Computed values

Formula & Space group & Case & Functional & Remark & Result \\
\hline
Ir2 Mg1 Sc3 & P4/mmm & - & r²SCAN & - & D(E) averaged from about 0.2 eV below to about 0.2 eV above E_F 0.383 states/eV per atom; intraband plasma frequency ω_p (isotropic average) 3.993 eV; bare in-plane plasma frequency ω_p,ab 3.721 eV; intraband plasma energy for polarisation parallel to the c axis 4.487 eV; bulk resistivity × MFP, directional mean 18.91 10⁻¹⁶ Ω m²; in-plane ρλ product 23.21 10⁻¹⁶ Ω m² \\
Te3 Ti1 & P21/m & under 8 GPa & LDA & - & D(E) averaged from about 0.2 eV below to about 0.2 eV above E_F 0.403 states/eV per atom \\
Cd1 Ta8 & I4/mmm & - & PBEsol & - & D(E) averaged from about 0.2 eV below to about 0.2 eV above E_F 0.889 states/eV per atom; shear modulus (VRH average) 33.47 GPa; Young's modulus E in the Hill approximation 94.93 GPa; C11 213.4 GPa; C12 211.9 GPa; C13 154.5 GPa \\
Mg2 Rh4 Si1 Zn1 & P4/mmm & - & vdW-DF3-opt2 & - & D(E) averaged from about 0.2 eV below to about 0.2 eV above E_F 0.307 states/eV per atom \\
Sn1 Te1 Zr1 & P4/nmm & - & r²SCAN & doubtful & D(E) averaged from about 0.2 eV below to about 0.2 eV above E_F 0.185 states/eV per atom \\
Ge1 La2 Ni3 & P-6m2 & +1% biaxial strain parallel to (0001) & MS0 & - & D(E) averaged from about 0.2 eV below to about 0.2 eV above E_F 0.649 states/eV per atom; energy difference ΔE with respect to the unstrained lattice 2.231 meV/atom; ⟨σ_∥⟩ (tension positive) 1.690 GPa \\
Al3 V1 Zr2 & R-3m & under uniaxial strain of -1.2% in the [0001] direction & LDA & - & D(E) averaged from about 0.2 eV below to about 0.2 eV above E_F 1.043 states/eV per atom; largest local magnetic moment (spin contribution) 0.000 μ_B; spin polarization P close to the Fermi level -2.17 % \\
Cd2 Cu1 Ti6 & Fmmm & under uniaxial strain of +1.5% in the [010] direction & WC & - & D(E) averaged from about 0.2 eV below to about 0.2 eV above E_F 0.861 states/eV per atom \\
Au1 B2 Ti2 & Cmmm & - & rev-vdW-DF2 & - & D(E) averaged from about 0.2 eV below to about 0.2 eV above E_F 0.408 states/eV per atom \\
rock-salt ZnSe & - & +1% biaxial strain parallel to (001) & mBEEF & - & D(E) averaged from about 0.2 eV below to about 0.2 eV above E_F 0.286 states/eV per atom; avg. Fermi velocity v_F 3.900 10⁵ m/s; energy difference ΔE with respect to the unstrained lattice 1.309 meV/atom; ⟨σ_∥⟩ (tension positive) 0.852 GPa \\
Au1 Fe1 Ni1 & I4mm & - & SCAN+rVV10 & - & D(E) averaged from about 0.2 eV below to about 0.2 eV above E_F 0.731 states/eV per atom; avg. Fermi velocity v_F 3.791 10⁵ m/s; spin polarization P close to the Fermi level -67.72 %; largest local magnetic moment (spin contribution) 3.091 μ_B \\
B2 NiAl & Pm-3m & - & rVV10+SOC & - & D(E) averaged from about 0.2 eV below to about 0.2 eV above E_F 0.434 states/eV per atom; avg. Fermi velocity v_F 6.775 10⁵ m/s \\
D022 VNi3 & - & - & SG4 & - & D(E) averaged from about 0.2 eV below to about 0.2 eV above E_F 0.660 states/eV per atom; avg. Fermi velocity v_F 2.729 10⁵ m/s \\
Cu1 Ge1 P1 Se1 & R3m & cell parameters taken from CuGePS & LDA & - & D(E) averaged from about 0.2 eV below to about 0.2 eV above E_F 0.160 states/eV per atom; avg. Fermi velocity v_F 4.414 10⁵ m/s \\
ZrGa2-type TiAl2 & - & -3% biaxial strain parallel to (100) & PBEsol & - & D(E) averaged from about 0.2 eV below to about 0.2 eV above E_F 0.462 states/eV per atom; energy difference ΔE with respect to the unstrained lattice 21.98 meV/atom; ⟨σ_∥⟩ (tension positive) -7.934 GPa \\
Ag1 Pd2 V1 & P4/mmm & - & optPBE-vdW & - & D(E) averaged from about 0.2 eV below to about 0.2 eV above E_F 0.968 states/eV per atom; avg. Fermi velocity v_F 3.271 10⁵ m/s \\
Au7 Cu1 & Fmmm & - & SCAN+rVV10 & - & D(E) averaged from about 0.2 eV below to about 0.2 eV above E_F 0.272 states/eV per atom \\
Ag1 Ni1 Sr1 Zn1 & R3m & cell parameters taken from SrIrNiZn & HISS+SOC & - & D(E) averaged from about 0.2 eV below to about 0.2 eV above E_F 0.330 states/eV per atom; avg. Fermi velocity v_F 7.109 10⁵ m/s \\
Ir1 Ni1 Ru1 & I4mm & cell parameters taken from RuNiCu & r²SCAN & - & D(E) averaged from about 0.2 eV below to about 0.2 eV above E_F 1.192 states/eV per atom; avg. Fermi velocity v_F 4.127 10⁵ m/s; intraband plasma frequency ω_p (isotropic average) 7.688 eV; bare in-plane plasma frequency ω_p,ab 8.017 eV; intraband plasma energy for polarisation parallel to the c axis 6.984 eV; bulk resistivity × MFP, directional mean 4.411 10⁻¹⁶ Ω m² \\
Co1 Pt2 & Immm & - & HSE12s & - & D(E) averaged from about 0.2 eV below to about 0.2 eV above E_F 0.396 states/eV per atom; spin polarization P close to the Fermi level -24.26 %; largest local magnetic moment (spin contribution) 2.622 μ_B \\
Ag1 Ba1 Ca2 & P4/mmm & - & vdW-DF-cx & - & D(E) averaged from about 0.2 eV below to about 0.2 eV above E_F 1.092 states/eV per atom; avg. Fermi velocity v_F 2.843 10⁵ m/s \\
L12 VPd3 & - & - & r2SCAN+SOC & not the ground state & D(E) averaged from about 0.2 eV below to about 0.2 eV above E_F 1.211 states/eV per atom; largest local magnetic moment (spin contribution) 1.647 μ_B; maximum absolute local orbital moment 0.023 μ_B \\
Cu4 La1 Zn1 & F-43m & cell parameters taken from LaAuCu4 & vdW-DF3-opt1 & - & D(E) averaged from about 0.2 eV below to about 0.2 eV above E_F 0.485 states/eV per atom \\
In3 Te4 & R-3m & - & r2SCAN+D3(BJ) & - & D(E) averaged from about 0.2 eV below to about 0.2 eV above E_F 0.202 states/eV per atom \\